{"formula": "Sc2PTe2", "sg": "R-3m", "xc": "HSE06+D3(BJ)", "N(E) within ~0.2 eV of E_F [states/eV per atom]": 0.371}
{"formula": "YSc2Cu", "case": "(110) film, about 8 Å thick (on the ordered crystal's own axes)", "xc": "HSE", "N(E) within ~0.2 eV of E_F [states/eV per atom]": 0.807}
{"formula": "MnCo3(100) surface", "sg": "I4/mmm, No. 139", "case": "6.9-Å-thick slab", "xc": "HSEsol", "N(E) within ~0.2 eV of E_F [states/eV per atom]": 0.192, "spin polarization ratio near the Fermi energy [%]": -5.19, "largest local spin magnetic moment μ_spin [Bohr magnetons]": 4.114}
{"formula": "TiW4", "sg": "I4/m", "xc": "HSE", "N(E) within ~0.2 eV of E_F [states/eV per atom]": 0.486}
{"formula": "Nb2CoAl3", "case": "(10-10) film, about 13 Å thick (on the ordered crystal's own axes), with Si for the outermost Al", "xc": "GGA-PBEsol", "N(E) within ~0.2 eV of E_F [states/eV per atom]": 0.652}
{"formula": "MoRu(100) surface", "sg": "C2, No. 5", "case": "7.0-Å-thick slab", "xc": "vdW-DF-cx", "N(E) within ~0.2 eV of E_F [states/eV per atom]": 1.074}
{"formula": "Mg8Ag6Sn", "case": "thin film exposing the (10-11) face, about 13 Å thick, orientation given in the ordered crystal's axes, with zinc in place of the outermost silver", "xc": "HSE12s", "N(E) within ~0.2 eV of E_F [states/eV per atom]": 0.374}
{"formula": "Ti3Au4Al(100) surface", "sg": "I4/mmm, No. 139", "case": "6.6-Å-thick slab", "xc": "GGA-PBEsol", "N(E) within ~0.2 eV of E_F [states/eV per atom]": 1.145, "spin polarization ratio near the Fermi energy [%]": 0.21, "largest local spin magnetic moment μ_spin [Bohr magnetons]": 0.560}
{"formula": "RhIn2", "case": "thin film exposing the (10-10) face, ca. 13 Å thick, outermost indium exchanged for gallium", "xc": "vdW-DF-cx", "N(E) within ~0.2 eV of E_F [states/eV per atom]": 0.473}
{"formula": "ordered Nb2CSi0.5Ge0.5(11-20) surface", "sg": "P-6m2, No. 187", "case": "8.0-Å-thick slab", "xc": "r2SCAN+D3(BJ)", "N(E) within ~0.2 eV of E_F [states/eV per atom]": 0.453}
{"formula": "LaPt2ZnSi(100) surface", "sg": "P4/nmm, No. 129", "case": "8.4-Å-thick slab", "xc": "HSE", "N(E) within ~0.2 eV of E_F [states/eV per atom]": 0.496}
{"formula": "ordered Ba0.5Sr0.25Ca0.25(11-20) surface", "sg": "R3m, No. 160", "case": "6.2-Å-thick slab", "xc": "r²SCAN", "remark": "doubtful: the cells may differ in a second way, such as a distortion that only some of them made, so their differences needn't come from the stated change", "N(E) within ~0.2 eV of E_F [states/eV per atom]": 1.800}
{"formula": "Cu2Al", "sg": "P-3m1", "case": "(10-10) surface, 10.7 Å film", "xc": "r2SCAN+D3(BJ)-ATM", "N(E) within ~0.2 eV of E_F [states/eV per atom]": 0.314}
{"formula": "VMo2C2", "sg": "R-3m", "case": "(11-20) surface, 5.9 Å film", "xc": "GGA-PBEsol", "N(E) within ~0.2 eV of E_F [states/eV per atom]": 0.886}
{"formula": "YScCS", "sg": "R3m, No. 160", "xc": "WC", "N(E) within ~0.2 eV of E_F [states/eV per atom]": 0.066}
{"formula": "MnAu2Zn", "sg": "Fm-3m", "case": "(110) surface, 6.6 Å film", "xc": "HSE", "N(E) within ~0.2 eV of E_F [states/eV per atom]": 0.316, "spin polarization ratio near the Fermi energy [%]": -15.79, "largest local spin magnetic moment μ_spin [Bohr magnetons]": 4.608}
{"formula": "RuB", "sg": "I41md", "case": "(110) surface, 5.0 Å film", "xc": "GGA-PBEsol", "N(E) within ~0.2 eV of E_F [states/eV per atom]": 0.882}
{"formula": "CoPt3Ni3(11-20) surface", "sg": "R3m, No. 160", "case": "6.6-Å-thick slab", "xc": "GGA-PBEsol", "N(E) within ~0.2 eV of E_F [states/eV per atom]": 1.498, "spin polarization ratio near the Fermi energy [%]": -52.91, "largest local spin magnetic moment μ_spin [Bohr magnetons]": 2.039}
{"formula": "HfNi4P2(001) surface", "sg": "P42/mnm, No. 136", "case": "3.5-Å-thick slab", "xc": "r²SCAN", "N(E) within ~0.2 eV of E_F [states/eV per atom]": 0.849}
{"formula": "W2Al", "case": "thin film exposing the (11-20) face, ~13 Å thick ({110} of the parent cubic lattice), outermost Al replaced by Ge", "xc": "r²SCAN", "N(E) within ~0.2 eV of E_F [states/eV per atom]": 0.484}
{"formula": "ordered Hf0.5Zr0.5Sb0.5As0.5(11-20) surface", "sg": "P-6m2, No. 187", "case": "7.7-Å-thick slab", "xc": "r²SCAN", "N(E) within ~0.2 eV of E_F [states/eV per atom]": 0.673}
{"formula": "VCo3Ni4(100) surface", "sg": "I4/mmm, No. 139", "case": "8.6-Å-thick slab", "xc": "GGA-PBEsol", "remark": "doubtful", "N(E) within ~0.2 eV of E_F [states/eV per atom]": 1.247, "spin polarization ratio near the Fermi energy [%]": -51.34, "largest local spin magnetic moment μ_spin [Bohr magnetons]": 1.874}
{"formula": "ordered Zr0.5Ti0.5SeTe", "sg": "Pm, No. 6", "case": "2D sheet, 2-layer-thick film", "xc": "HISS", "N(E) within ~0.2 eV of E_F [states/eV per atom]": 0.085}
{"formula": "NbNiAs", "case": "thin film exposing the (100) face, ca. 9 Å thick, outermost arsenic exchanged for phosphorus", "xc": "HSE", "N(E) within ~0.2 eV of E_F [states/eV per atom]": 0.358}
{"formula": "NdTiGe(001) surface", "sg": "P4/nmm, No. 129", "case": "7.8-Å-thick slab", "xc": "GGA-PBEsol", "N(E) within ~0.2 eV of E_F [states/eV per atom]": 2.134, "spin polarization ratio near the Fermi energy [%]": 56.67, "largest local spin magnetic moment μ_spin [Bohr magnetons]": 3.141}
{"formula": "Ta2NbMo8", "sg": "C2/m", "case": "(001) surface, 13.7 Å film", "xc": "HSE12s", "N(E) within ~0.2 eV of E_F [states/eV per atom]": 0.543}
{"formula": "WCo5", "sg": "P-62m, No. 189", "xc": "GGA-PBEsol", "N(E) within ~0.2 eV of E_F [states/eV per atom]": 1.019, "spin polarization ratio near the Fermi energy [%]": -20.01, "largest local spin magnetic moment μ_spin [Bohr magnetons]": 0.869}
{"formula": "HgSbAs(11-20) surface", "sg": "P3m1, No. 156", "case": "15.8-Å-thick slab", "xc": "r²SCAN", "N(E) within ~0.2 eV of E_F [states/eV per atom]": 0.109}
{"formula": "MnFe2Ni2(110) surface", "sg": "P4/mmm, No. 123", "case": "3.5-Å-thick slab", "xc": "HSE", "N(E) within ~0.2 eV of E_F [states/eV per atom]": 0.239, "spin polarization ratio near the Fermi energy [%]": 5.85, "largest local spin magnetic moment μ_spin [Bohr magnetons]": 4.293}
{"formula": "4H-Ag", "sg": "P63/mmc", "case": "(11-20) surface, 4.3 Å film", "xc": "SCAN+rVV10", "remark": "doubtful", "N(E) within ~0.2 eV of E_F [states/eV per atom]": 0.452}
{"formula": "VRu3Ge2", "sg": "P4/mmm, No. 123", "xc": "HSE12", "N(E) within ~0.2 eV of E_F [states/eV per atom]": 0.093, "spin polarization ratio near the Fermi energy [%]": 16.02, "largest local spin magnetic moment μ_spin [Bohr magnetons]": 1.204}
{"formula": "Pd3Ni7", "sg": "C2/m", "case": "(100) surface, 12.7 Å film", "xc": "r²SCAN", "N(E) within ~0.2 eV of E_F [states/eV per atom]": 1.127, "spin polarization ratio near the Fermi energy [%]": -79.05, "largest local spin magnetic moment μ_spin [Bohr magnetons]": 1.050}